{"compound": "C15 Pt₂Sr", "method": "HSE12s", "density of states within about 0.2 eV of the Fermi level [states/eV per atom]": 0.509}
{"compound": "intermetallic TiMoNiAl", "space_group": "F-43m", "method": "HSE06", "density of states within about 0.2 eV of the Fermi level [states/eV per atom]": 1.065, "mean Fermi velocity [10⁵ m/s]": 2.768, "shear modulus (Hill average) [GPa]": 55.66, "Young's modulus (Hill average) [GPa]": 150.8, "elastic constant C11 [GPa]": 257.1, "elastic constant C12 [GPa]": 129.9}